We ran r²SCAN+rVV10 on Arᵢ in orthorhombic Sb₂S₃ and found that its shortest Ar–S separation, defect charge 0 is 2.92 angstrom and its shortest Ar–S separation, defect charge -2 is 2.95 angstrom.